First-principles data

hexagonal ZrNiCu (P6̄2m) by SevenNet-0 (machine-learned potential) (remark: doubtful: it relaxed to a cell whose proportions differ from the given one's by over 8%) -> bulk modulus B0 146 GPa
Ba2CrSi2O8 (P4bm) by MACE-MPA-0 (machine-learned potential) -> bulk modulus B0 82 GPa
tetragonal Ru₂Ni₂Cu₃Al₇ (P4mm) by PET-OMat-S (machine-learned potential) -> bulk modulus B0 148 GPa
hexagonal ScInN₂ (P6̄m2) by PBEsol -> bulk modulus B0 158 GPa